Computed values

half-Heusler TbPtSb was studied in r²SCAN (remark: without LO-TO splitting), where its maximum zone-center phonon frequency (no LO-TO splitting) equals 153 cm^-1.